Computed values

1. amorphous ZrO2 on amorphous Al2O3, O vacancy (charge +2; 0.5 Å into the amorphous Al2O3 from the interface; nearest its centre are O at 1.5 Å, Al at 2.0 Å and O at 2.0 Å) in a stack: PBEsol on HSE06 geometries (remark: atoms' shifts narrowly missed their lab check; one small model of the interface; includes a wider rearrangement of the stack) initial-state ΔBE(O 1s) due to the defect (single atom, highest ΔBE of 3 site types 3.3 Å from defect center) 0.27 eV, initial-state contribution to the defect-induced O 1s binding-energy shift of an atom 3.5 Å from the defect's center 0.31 eV, initial-state contribution to the defect-induced Zr 3d binding-energy shift of an atom 3.6 Å from the defect's center 0.50 eV, initial-state contribution to the defect-induced O 1s binding-energy shift of an atom 3.6 Å from the defect's center 0.39 eV, initial-state contribution to the defect-induced O 1s binding-energy shift of an atom 3.7 Å from the defect's center 0.07 eV
2. a-HfO₂ on a-InGaZn₄O₇, O vacancy with added H (charge +3; 1.0 Å into the amorphous HfO2 from the interface; nearest its centre are H at 0.0 Å, O at 1.0 Å and O at 1.7 Å) in a stack: PBEsol on HSE06 geometries (remark: atoms' shifts narrowly missed their lab check; one small model of the interface; includes a wider rearrangement of the stack; atoms move off their sites; the passivant doesn't stay bonded at the defect) initial-state contribution to the defect-induced O 1s binding-energy shift of an atom 1.0 Å from the defect's center 1.37 eV, initial-state contribution to the defect-induced O 1s binding-energy shift of an atom 1.7 Å from the defect's center 0.48 eV, initial-state contribution to the defect-induced Hf 4f binding-energy shift of an atom 2.5 Å from the defect's center 0.23 eV, initial-state contribution to the defect-induced O 1s binding-energy shift of an atom 2.5 Å from the defect's center 0.43 eV, initial-state contribution to the defect-induced Zn 2p binding-energy shift of an atom 2.5 Å from the defect's center 0.56 eV, initial-state contribution to the defect-induced O 1s binding-energy shift of an atom 2.6 Å from the defect's center 0.47 eV